DFT results

Compound & Space group & System & Method & Remark & Result \\
\hline
Mo (molybdenum) & Im$\bar{3}$m, no. 229 & B_i-H_i defect pair, supercell of 108 sites, d(B–H) = 1.91 Å, 3 host neighbors in common, CN(B–Mo) = 6, CN(H–Mo) = 4 & DFT (r2SCAN) & not checked against measurements & binding energy (positive if they attract) -0.164 eV \\
Cu (copper) & Fm$\bar{3}$m, no. 225 & interstitial H paired with Zn substituting for Cu, supercell, N$_{sites}$ = 108 & DFT (r2SCAN) & not checked against measurements & binding energy (of the most stable configuration found, positive if they attract) 0.006 eV \\
Ir (iridium) & Fm$\bar{3}$m, no. 225 & interstitial C paired with Mn substituting for Ir, 108-site supercell, pair separation 3.37 Å, 3 common host neighbors, C coordinated by 6 Ir & PBEsol on rescaled r²SCAN geometries & not checked against measurements & binding energy (positive if they attract) 0.107 eV \\
Ru (ruthenium) & P6$_{3}$/mmc, no. 194 & H_i-N_i defect pair, supercell of 96 sites, d(H–N) = 2.75 Å, 2 host neighbors in common, CN(H–Ru) = 6, CN(N–Ru) = 6 & PBEsol on rescaled r²SCAN geometries & not checked against measurements & binding energy (positive if they attract) -0.088 eV \\